First-principles data

compound  symmetry  method  remark  net magnetic moment μ [μB per atom]
Ni10Si3O16  R-3m  r2SCAN+U  the magnetic order is undecided  0.28
C5H4OS2Br2  C2/c  r2SCAN+D4  -  0.00
GaRhEr  Pnma  PBE  4f moments left out  0.00
Zn3PtPdNa  P-6m2  r2SCAN  -  0.00
BeCN2  P63mc  r2SCAN+rVV10  -  0.00
MgVO5P  C2/c  PBE  -  0.25
Co2NaKO4  I-4  r2SCAN+U  -  0.00
MgMoO4  I41/amd  r2SCAN  -  0.00
GaLiSi2N4  Cmc21  HSE06  -  0.00
zinc orthotellurate  R-3  PBE  -  0.00
potassium hexafluorotantalate  Fm-3m  PBE0  -  0.00
Co2CaSi5  P4mm  r2SCAN  -  0.00
MnAs2  Pa-3  r2SCAN  -  1.00
HfScLaBaO6  R3  r2SCAN  -  0.00
ReNbLa2N6  R3  r2SCAN  -  0.00
MnPdF6  I4/m  r2SCAN+U  -  0.62